Crystal  Symmetry  Functional  Remark  Enthalpy of formation [eV per atom]
tetragonal HfTi$_{4}$C$_{5}$  I4/mmm  PET-MAD-S 1.6 (machine-learned potential)  -  -1.0
orthorhombic Sc$_{4}$SbP$_{2}$S  Cmmm  LAK  doubtful: it includes the strain energy of another functional's geometry  -1.5
monoclinic SrCaCr$_{2}$O$_{8}$  C2/m  SCAN  doubtful: it includes the strain energy of another functional's geometry  -2.5
triclinic Ge$_{4}$Zn$_{2}$O$_{4}$BrCl$_{3}$  P1  rev-vdW-DF2  -  -1.2
Fe2RuB3  R32  rVV10  -  -0.1
orthorhombic SrMgAu  Pnma  MS1  doubtful: it includes the strain energy of another functional's geometry  -0.6
trigonal SnGe$_{2}$Se$_{2}$Te  P3m1  r²SCAN+SOC  doubtful: it includes the strain energy of another functional's geometry  -0.2
hexagonal CsPo  P6$_{3}$/mmc  DFT-PBEsol  -  -0.7